Formula & Symmetry & Theory & Result \\
\hline
tetragonal YTa2Si2 & I4/mmm, No. 139 & r2SCAN & ε_2 at 3 eV excluding the intraband (Drude) term 16; ε_2 at 5 eV excluding the intraband (Drude) term 9.6 \\
tetragonal MgPdAu2 & I-4m2, No. 119 & r2SCAN & ε_2 at 0.5 eV excluding the intraband (Drude) term 11; ε_2 at 0.75 eV excluding the intraband (Drude) term 15; ε_2 at 1 eV excluding the intraband (Drude) term 24; ε_2 at 1.25 eV excluding the intraband (Drude) term 31; ε_2 at 1.5 eV excluding the intraband (Drude) term 18; ε_2 at 2 eV excluding the intraband (Drude) term 13 \\